First-principles data

hydrogen-passivated Si(100)-2×1 surface with one H bonded to each dimer Si atom, reaction Si-H* + WCl5 → Si-WCl4* + HCl (ligand exchange on a hydrogen-ended surface), lateral cell size 1.18 nm² | HSE06-D3(BJ)//r²SCAN+rVV10 (remark: its k-points omit Γ, so the gap may be too wide) | theoretical gap of the thin slab with its surface states (before the step) 2.12 eV | highest occupied level of the slab (before the step, relative to vacuum) -5.50 eV | lowest unoccupied level of the slab (before the step, relative to vacuum) -3.38 eV | theoretical gap of the thin slab with its surface states (at the transition state) 0.95 eV | theoretical gap of the thin slab with its surface states (after the step, with any gaseous product gone) 1.14 eV | highest occupied level of the slab (after the step, with any gaseous product gone, relative to vacuum) -5.75 eV
Ge(110) with a monolayer of H (one on each outermost Ge atom), etch step (*Ge)GeF3 + H2O(g) → *GeH + GeF3(OH)(g) (H2O breaking the last Ge-Ge back bond; once the site has reacted with 2 HF), 1.36 nm² slab model | r²SCAN+rVV10 (remark: its k-points omit Γ, so the gap may be too wide) | theoretical gap of the thin slab with its surface states (before the step) 1.74 eV